Q: What does WC give for a (010) slab of TiPtNiAl3 (space group Amm2) (3.9 Å thick layer)?
A: The work function is 4.04 eV.

Task: estimate the DFT (LDA) result for the (11-20) surface of HfNbCN (space group R3m) (9.6 Å film).
Answer: computed band-gap energy 0.00 eV